Simulation summary

a freestanding HfO2 membrane with (001) faces and 2 cation layers, derived from the polar oIII polymorph (Pca2_1) (c as the polar axis, uptake of 2 H2O per surface plus transfer of 1 H⁺ from the positive to the negative surface, cell area 26 Å²) was studied in one-shot HSE06 on r²SCAN+rVV10 orbitals and geometries (remark: not checked against measurements; rough, as the bare film leaves this phase), where its energy change from the bare film (per cell, taking up H2O, negative if favorable) equals -4.411 eV.